First-principles data

| crystal | space group | case | functional | remark | result |
|---|---|---|---|---|---|
| zirconium disilicide | Cmcm | interstitial palladium | r2SCAN | - | Pd Bader charge -1.75 e; Pd site moment, m(Pd) 0 μ_B; V_rel 17.6 Å³; minimum Pd-Si distance 2.33 Å; minimum Pd-Zr distance 2.96 Å |
| reaction MoOCl₃* + B* → MoOCl₂* + BCl* on Mo(110) precovered with 23.2 B per nm² | - | surface cell area 1.12 nm² | RPBE//rev-vdW-DF2 | the clean surface's value is doubtful | TS energy shift, covered minus clean surface, gas-referenced 0.41 eV |
| Zr-substituted GaAs (F-43m, 3.12% Zr occupancy on the Ga site, 6.9×10²⁰ cm⁻³) | - | neutral dopants arranged periodically, fixed undoped r2SCAN cell, without spin-orbit interaction | LAK on r²SCAN geometries | not checked against measurements | CBM weight on Zr 0.0 %; energy of the minority-spin conduction band edge relative to the majority-spin edge 0.004 eV |
| zinc-blende SiGe | F-43m | Sb on Si's site next to interstitial O, an ordered alloy, charge -1, Cs symmetry, local vibrational mode: the 4th highest of 8, mostly of atoms other than the defect's O | r2SCAN | - | harmonic ¹⁶O → ¹⁸O isotope shift for the defect O atom -0.6 cm⁻¹ |
| H-terminated Ge(001)-(2×1) | - | reaction SiHCl3(g) + H* → SiHCl2* + HCl(g) (exchange with a surface group; the molecule's Si atom gives one of its own H atoms to the leaving group, and takes the surface's) at a surface Sn atom next to Ge, 2.56 nm² surface cell | r²SCAN+rVV10 | - | formed Si-Sn bond length in the final state (FS) 2.58 Å; formed Si-H bond length in the final state (FS) 1.48 Å |
| a-In–Ga–Zn–O with cation ratio In:Ga:Zn = 10:1:1 | - | O atom (bonded to 3 In and 1 Ga at 2.00 to 2.34 Å), sample 6, generated by quenching, no defect introduced | LAK on r²SCAN geometries | such values missed their lab check; a learned potential made the glass | nuclear quadrupole coupling constant C_Q of ¹⁷O -2.50 MHz |
| cluster of 4 titanium atoms on adsorbate-free CoSi₂(111) whose surface is a Si-Co-Si trilayer | - | minimum-energy piled-up or vertical arrangement | r²SCAN+rVV10 | - | minimum intra-cluster Ti-Ti bond length 2.61 Å; nearest-neighbour distance to surface Co 2.29 Å; cluster net charge from Bader analysis 2.63 e; μ_spin(cluster), Hirshfeld 3.2 μ_B; adhesion energy from a single-point free-cluster reference at the supported geometry (positive if bound) 11.15 eV |
| short-circuited capacitor of tetragonal P42/nmc ZrO₂(100) with N-terminated TiN(111) electrodes | - | 8 cation planes, film clamped to the polar phase's lattice, pseudocubic indices, fourfold axis in-plane along the polar phase's long axis, rock-salt TiN strained to the film, abrupt single-domain model | RPBE on r²SCAN+rVV10 geometries | the same calculation in HSE06 missed its lab check; an electrode reconstructed | mean electron SBH of the two contacts 1.60 eV; hole injection barrier averaged over the top and bottom electrodes 2.54 eV |
| Ta substituting for Al at the Σ3 (111)[11̄0] symmetric tilt grain boundary in CsCl-type NiAl | - | number of solute atoms per unit GB area = 1.76 nm⁻² | r2SCAN | not checked against measurements | lowest segregation energy relative to the same kind of site in bulk NiAl (negative if bound) -0.72 eV |
| the aqueous cleavage of the Ge-Ge bond of Ge(OH)2F-GeH3 (a cluster model of germanium) by water | - | 3 further explicit waters, in pure water, an alternative to the lowest path found, direct path with no adduct | PBE0-D3(BJ)/SMD//B3LYP-D4 | this method missed its lab check; a structure keeps a stray imaginary mode; ωB97M-V's barriers for Ge and SiGe are far above those from measured etch rates | activation free energy at 25 °C (largest rise from the reactants or any earlier minimum) 159.5 kJ/mol |
| bare Al(111) | - | band of the symmetric C-H stretch of CH2 bonded to C and Ru (2 modes per cell) at the reacting site after the step Ru(dmbd)(CO)3 → Ru(dmbd)(CO)2* + CO* (dmbd = 2,3-dimethylbutadiene), 1.1 nm² cell | r²SCAN+rVV10 | not checked against measurements; the product may have lower forms | infrared intensity I⊥ (per cell, field perpendicular to the surface plane) 6.3 km/mol |
| hydroxylated monoclinic HfO₂(1̄11) surface with terminal and bridging OH densities of 2.3 and 2.3 nm⁻², respectively | - | reaction O-Co(C5H5)* + H2O → O-Co(OH)* + CpH (co-reactant's ligand exchange; following O-H* + CoCp2 → O-Co(C5H5)* + CpH; the grafted Co is bonded to two O of the surface), 1.31 nm² surface cell | r²SCAN+rVV10 | - | formed Co-O bond length in the final state (FS) 1.88 Å |
| a-In–Ga–Zn–O with cation ratio In:Ga:Zn = 5:1:6 | - | In atom (bonded to 5 O; 3.53 Å from the defect) at an O vacancy with one H 3.7 Å away (charge -1; as H on metal; the missing O was bonded to 2 In and 2 Zn; the metals nearest to the vacant site are Zn at 1.8 Å, In at 2.0 Å, Zn at 2.3 Å, In at 2.7 Å and In at 3.4 Å) | LAK on r²SCAN geometries | such values missed their lab check, which had only other elements; a learned potential made the glass; it may ionize in a larger cell; metals trap two of the electrons, and in HSE06 such forms are almost never as stable as charge +1 | ¹¹⁵In nuclear quadrupole coupling constant (C_Q) 217 MHz |
| gaseous S(OtBu)2 | - | name: bis(tert-butoxo)sulfur | binary-encounter-Bethe (BEB) theory on Hartree-Fock orbitals with an ωB97M-V threshold | not checked against measurements | kiz (Maxwellian, Te = 2 eV) 6e-16 m³/s; kiz (Maxwellian, Te = 3 eV) 4.4e-15 m³/s; kiz (Maxwellian, Te = 5 eV) 2.9e-14 m³/s; kiz (Maxwellian, Te = 10 eV) 1.7e-13 m³/s |
| solid Li4(C4F9O)4 (C4F9O has SMILES [O-]C(C(F)(F)F)(C(F)(F)F)C(F)(F)F) | - | molecular crystal, SG P21/c, 4 f.u./primitive cell | rev-vdW-DF2 | - | ρ 2.175 g/cm^3; unique-axis lattice constant 11.075 Å |
| germanium | - | substitutional iodine | HSE06 | a charge may not be stable; this method missed its lab check | minimum stable charge q_min -1 e |
| non-crystalline In-Zn oxide of metal composition In:Zn = 1:2 | - | O atom (bonded to 2 In and 2 Zn; 3.38 Å from the defect) at an O vacancy (charge +2; the missing O was bonded to 4 Zn; nearest metals Zn at 2.0 Å, Zn at 2.1 Å, Zn at 2.3 Å, Zn at 2.5 Å and Zn at 3.5 Å) | HSE06 on r²SCAN geometries | such values missed their lab check; a learned potential made the glass; includes a lasting rearrangement of the glass | nuclear quadrupole coupling constant C_Q of ¹⁷O -2.02 MHz |
| the gas-phase protolysis Ir(cod)Cp + HI → Ir(cod)I + CpH | - | cod: 1,5-cyclooctadiene | ωB97X-D3(BJ) | - | entropy change of the reaction at 298 K and 1 bar 41.6 J/(mol K); ΔZPE of reaction 9.0 kJ/mol |
| interstitial H atom near the interface of a HfO₂ layer on Ge(001) | - | lower Ge(001)/HfO₂ interface 2, 5.3 Å into the Ge, charge +1 bonded to 2 Ge, charge -1 bonded to 1 Ge | HSE06 | one site in one model; a metastable level; this method missed its lab check | 0/-1 CTL with respect to the VBM of Ge 0.22 eV; trap depth below the Ge conduction band, 0/-1 transition 0.44 eV; defect level (0/-1) above EV of a-HfO₂ 2.08 eV; energy from the 0/-1 transition level up to the amorphous HfO₂ CBM 3.48 eV |
| N-on-O substitutional defect near the amorphous HfO₂/amorphous InGaZn₄O₇ heterointerface | - | interface 2, depth 0.7 Å into a-HfO₂, 3 hafnium neighbors | HSE06 | one site in one model; shallow levels aren't counted; the defect moves or rebonds away from this site; includes a wider rearrangement of the stack; a more oxidized form may be more stable; its depth differs with its charge | stable defect charge at EF − EV = 0, with EV that of a-InGaZn₄O₇ 5 e; stable defect charge for the Fermi level at the bottom of the conduction band of amorphous InGaZn₄O₇ -1 e |
| a parallel bilayer of GaSe in AbbA AbbA stacking | - | at -4% biaxial strain, sites lettered from the bottom, anions in capitals | rev-vdW-DF2 | not checked against measurements; sensitive to the choice of valence shells | relative energy with respect to AbbA BccB stacking 56.06 meV per unit cell; interlayer separation measured between the facing planes of atoms 3.854 Å |
| a-In–Ga–Zn–O with cation ratio In:Ga:Zn = 2:1:3 | - | O atom (bonded to 2 In and 1 Ga; 3.73 Å from the defect) at interstitial H (charge +1; as a hydroxyl; nearest metals Zn at 2.3 Å, Ga at 2.5 Å, Ga at 2.6 Å, In at 2.6 Å and In at 2.9 Å) | r2SCAN | not checked against measurements; a learned potential made the glass; without the cell's charged background, about 0.2 eV higher per unit of positive charge; with the core hole its sign may differ | initial-state O 1s core-level shift (CLS) from the mean O binding energy in the defect-free film -0.02 eV; ΔEB(O 1s, initial state) with respect to the same site in the defect-free cell 0.13 eV |
| Al₃Ir | P6₃/mmc | suspended (101̄0)-oriented film, 0.83 nm in thickness,, 7-layer slab, Al-terminated on both sides | r2SCAN | - | optimized spacing between layers 1 and 2, counted from the top surface 1.284 Å; optimized spacing between layers 2 and 3, counted from the top surface 1.171 Å; optimized spacing between layers 3 and 4, counted from the top surface 1.291 Å |
| iridium monosilicide | Pnma | Ru in solid solution, Δμi ≤ 0 and vacancy E_f ≥ 0 as the only bounds on the rich limits, no limits from other compounds | optB86b-vdW on r²SCAN geometries | not checked against measurements | Ir-rich equilibrium activation enthalpy of interstitial diffusion, with its most stable site as the zero of energy 3.68 eV; Si-rich equilibrium activation enthalpy of interstitial diffusion, with its most stable site as the zero of energy 4.97 eV |
| 16-formula-unit anatase TiO₂ cell containing 1 substitutional Lu_Ti and 1 interstitial H_i | - | most stable configuration found, fully relaxed, Pm symmetry, ideal anatase axes, a ≤ b | PBEsol | the same calculation in r2SCAN+rVV10 missed its lab check | soft TO mode frequency for E ∥ a 106 cm⁻¹; frequency of the soft mode polarized along b 233 cm⁻¹; soft-mode frequency ωs in the c direction 303 cm⁻¹; proportion of the ionic dielectric response along a arising from the soft phonon 0.11; fraction of the b-axis ionic permittivity due to the soft mode 0.50; soft-mode fraction of the ionic dielectric constant along c 0.13 |
| gas-phase ion-pair formation e⁻ + Mo(C2Me2)(CO)5 → Mo(C2Me2)(CO)4⁻ + CO⁺ + e⁻ | - | C2Me2: 2-butyne | ωB97M-V//ωB97X-D3(BJ) | not checked against measurements | minimum energy thermochemically required for the reaction at 0 K 14.34 eV |
| HCOOH adsorbed on hydroxylated bixbyite In2O3(111), with 3.4 bridging OH per nm² | - | coverage 0.56 per nm², reacted: split into CHO2 (on In) and H (on O), 1 O-H bond opened | RPBE-D3//r²SCAN+rVV10 | not checked against measurements; other products may be lower | reaction energy for chemisorption from the gas, with reaction at the surface (negative = exothermic) -1.16 eV |
| the first transition state in the aqueous cleavage of the Si-N bond of SiF3-N(SiH3)2 (a cluster model of silicon nitride) by HF2⁻ | - | 4 further explicit waters, etchant at 1 mol/L, associative path; at this point: Si-F forms | ωB97M-V/SMD//B3LYP-D4 | - | WBI(Si–N_leaving) 0.81; intrinsic atomic orbital partial charge on the central silicon atom 2.03 e; partial charge on the leaving nitrogen from intrinsic atomic orbital analysis -1.35 e; Wiberg bond index of the forming Si–F bond 0.12 |
| non-crystalline Ga-Zn oxide of metal composition Ga:Zn = 1:5 | - | 10 non-hydroxyl O atoms (those within 4 Å of the defect) at interstitial H (charge -1; as a hydroxyl; nearest metals Zn at 2.3 Å, Zn at 2.3 Å, Ga at 2.4 Å, Zn at 2.4 Å and Zn at 2.6 Å) | r2SCAN | not checked against measurements; a learned potential made the glass; it may ionize in a larger cell; metals trap two of the electrons, and in HSE06 such forms are almost never as stable as charge +1; without the cell's charged background, about 0.2 eV higher per unit of positive charge | average initial-state O 1s BE shift vs. the same atoms in the defect-free cell -0.13 eV |
| homogeneous gas-phase protolytic reaction between AlF₃ and HBr producing AlBrF₂ and HF | - | - | r²SCAN-D4//ωB97X-D3(BJ) | - | enthalpy change of the reaction at 298 K 27.1 kJ/mol |
| beta-Ga2O3 | C2/m | Fe on Ga's site next to Zr on Ga's site, in its lowest form at each charge | HSE06 | the supercell may bias an open shell's anisotropy; not checked against measurements | P_min (q = 0), lowest principal value of the elastic dipole tensor Pij (P > 0 for expansion) 13.6 eV; median of the three elastic dipole tensor eigenvalues for the defect with charge 0 (positive when the crystal tends to expand) 14.5 eV; largest eigenvalue of the defect force-dipole tensor at charge 0 (positive when the defect expands the lattice) 16.2 eV |
| silicon | - | interstitial calcium, charge 0, spin 1, about C3v symmetry, nucleus: Si with 4 Si at 2.35 to 2.36 Å, 5.99 Å from the atom with the most spin, mean of 3 alike | PBEsol on HSE06 geometries | probably depends on the cell's size | net unpaired spin inside the atomic Voronoi polyhedron 0.009 electrons |